Calculated properties

YNbCoAu (Amm2), at 6 GPa / PBEsol / electronic DOS in a window of about ±0.2 eV centered on the Fermi energy 0.527 states/eV per atom / Fermi-surface average of v$_F$ 3.335 10⁵ m/s
ordered HgSe$_{0.5}$Te$_{0.5}$ (No. 160) / PBEsol (remark: without LO-TO splitting) / highest optical phonon frequency at Γ 160 cm^-1
VTaSe$_5$ (No. 107) / PBEsol / ρ 4.107 g/cm^3 / mean nearest-neighbour distance 2.333 Å / unit cell dimension a 6.576 Å / lattice parameter c 11.72 Å / mean Se-site bond distance (CN = 2) 2.387 Å
W2SeTe3 (P3m1) / r2SCAN+D3(BJ) / V/N 24.1 Å3/atom